Computed values

crystal & space group & theory & density of states within about 0.2 eV of the Fermi level [states/eV per atom] & mean Fermi velocity [10⁵ m/s] & spin polarisation near the Fermi level [%] & largest spin moment on one atom [μB] \\
\hline
SmTlS$_{2}$ & #166 & DFT (r2SCAN) & 0.516 & 0.909 & 89.68 & 4.984 \\